First-principles data

Compound & Method & Remark & Step-edge exchange rate per path for adatom descent at 25 °C [s⁻¹] & Step-edge exchange rate per path for adatom descent at 100 °C [s⁻¹] & Step-edge exchange rate per path for adatom descent at 250 °C [s⁻¹] & Step-edge exchange rate per path for adatom descent at 400 °C [s⁻¹] \\
\hline
a single Pt adatom at a close-packed step of Rh(100) & transition-state theory on PBEsol & the same calculation in r2SCAN+rVV10 missed its lab check on barriers; the prefactor is assumed, and may be tenfold off & 2.4e-10 & 6.2e-06 & 0.67 & 410 \\